Simulation summary

At the HSE06 level, Mg_Ta^{0} in MgTaNbO6 (P-42_1m, tetragonal) (36-atom cell) shows a calculated largest spacing between adjacent energy levels near the Fermi level of 3.086 eV, a calculated E_LUMO − E_HOMO of 0.329 eV and a largest atomic spin magnetic moment of 0.638 Bohr magnetons. According to HSE06+D3(BJ), BiSbS3 (Cm, monoclinic) has a calculated smallest valence-to-conduction band gap at the same k-point of 0.819 eV. At the r²SCAN level, In3AlGa2N6 (P31m, trigonal) shows an empirical-model Hv of 11.60 GPa, a longitudinal sound speed in the polycrystalline material of 6.537 km/s, a transverse wave speed cT in a polycrystalline solid of 3.518 km/s and a Debye temperature ΘD from the average sound velocity of 493.9 K. At the PBE+D2 level, Ga4P3As (Cm) shows a calculated largest spacing between adjacent energy levels near the Fermi level of 1.140 eV and a calculated E_LUMO − E_HOMO of 1.140 eV. Experiment gives GaP0.75As0.25 (alloy, F-43m) a band gap of 2.12 eV (300 K, indirect, single-crystal epitaxial film, optical measurement). According to PBE, LiCoAs (P4/nmm, tetragonal) has a length of lattice vector a of 3.753 Å, a length of lattice vector c of 6.135 Å, a theoretical density of 5.410 g/cm^3, an average nearest-neighbor distance of 2.466 Å and a min. internuclear distance of 2.353 Å. At the PBE level, Sc2TaNbO8(010) surface (Cmmm, orthorhombic) (6.9 Å film) shows a specific surface energy of 0.30 J/m². At the MACE-MPA-0 (machine-learned potential) level, YScIn2N4(11-20) surface (R-3m, rhombohedral) (6.7 Å film) shows a specific surface energy of 1.48 J/m². According to PBEsol, V_O^{0} in alpha-quartz germanium dioxide (P3_221, trigonal) (27-atom cell, O-rich) has a defect formation enthalpy ΔHf of 3.14 eV. According to PBEsol, PtPd5Si3 (Amm2, orthorhombic) has an atomic volume of 14.0 Å^3/atom. According to r²SCAN, Ba2SnPbO6(100) surface (I4/m, tetragonal) (11.8 Å film) has a specific surface energy of 1.09 J/m². According to r²SCAN, SnGe2C3(010) surface (Imm2, orthorhombic) (10.0 Å film, hydrogen-capped) has an E_vac − E_CBM of 2.20 eV. At the HSE06 level, gamma-lithium aluminate shows a calculated largest spacing between adjacent energy levels near the Fermi level of 6.488 eV and a calculated E_LUMO − E_HOMO of 6.488 eV.